orthorhombic Al2Ga2SbPAs2 [Aem2, #39], (010) in-plane biaxial strain of -1.5% by r²SCAN -> theoretical smallest direct gap 0.991 eV